First-principles data

With r2SCAN, we obtain for the (10-11) face of rhombohedral Cs11Be3Ge4F13 (space group #146) (remark: may be polar) a surface energy γ of 0.2 J m-2.

With r2SCAN, we obtain for monoclinic Na3Sc7Zr3S15 (sodium scandium zirconium sulfide) (space group #8) a density ρ of 3.21 g/cm3, an energy above the lowest-energy combination of other phases of 71 meV/atom, an E_coh per atom of 5.29 eV/atom and a DOS at EF of 0.25 per eV per atom.

With r2SCAN, we obtain for B3S4I (space group P3121) a density ρ of 1.83 g/cm3, an energy above the lowest-energy combination of other phases of 12 meV/atom and an E_coh per atom of 4.39 eV/atom.

With r2SCAN+rVV10, we obtain for the (10-11) face of hexagonal KLa2Te3 (potassium lanthanum telluride) (space group #194) a surface energy γ of 0.6 J m-2.

Calculations on the (201) face of orthorhombic Zr2Fe3Ni intermetallic (space group #51) with r2SCAN yield a surface energy γ of 2.3 J m-2.

With HSE06, we obtain for BaCeGd11Cu3O24 (space group P1) (remark: the magnetic order is undecided) a maximum atomic magnetic moment μ_max of 6.87 Bohr magnetons, a magnetization of 0.14 T and an energy of the lowest non-ferromagnetic order relative to the ferromagnetic state of -2 meV per magnetic atom.

Calculations on monoclinic lanthanum monosilicate (La2SiO5) (space group #14) with r2SCAN, of the electrons alone, at long wavelengths yield an index of refraction of 1.906 and an optical birefringence of 0.041. In the lab, it shows a refractive index of 1.875 (at 589 nm, greatest principal value).

Calculations on a neutral Te vacancy in InAsTe3 (space group P21/m) (Te-rich) with r2SCAN+rVV10 yield a formation enthalpy of 1.1 eV.

With r2SCAN, we obtain for orthorhombic neodymium borate (NdBO3) (space group #62) (remark: 4f moments left out) a net spin moment of 0.0 μB per atom.

With r2SCAN, we obtain for the hydrogen interstitial in trigonal Ti2CrOs3 intermetallic (space group #164) a single-atom hydrogen binding energy in the host of -0.58 eV, a ΔV_rel(H_i) of 3.6 Å^3 and a net cell magnetic moment change ΔM for one added H atom of 0.04 Bohr magnetons.

With r2SCAN, we obtain for zincblende beryllium telluride a density ρ of 4.99 g/cm3, an energy above the lowest-energy combination of other phases of -465 meV/atom and an E_coh per atom of 3.50 eV/atom. Experiment gives BeTe (F-43m) a density of 5.09 g/cm³ (zincblende, calculated density) and a cohesive energy of 661 kJ/mol (heats of formation).

With r2SCAN+U, we obtain for YCu3Ti4O12 (space group Im-3) a mean atomic volume of 10 A^3/atom.